DFT results

Crystal  Symmetry  Theory  λ at the reflectance dip [nm]  Reflectivity at the dip [%]
Al$_{4}$Au$_{3}$InY$_{2}$  P$\bar{4}$m2, #115  r²SCAN  620  46
Mg$_{2}$Pd$_{2}$Sn$_{2}$Sr  R$\bar{3}$m, #166  r²SCAN  460  24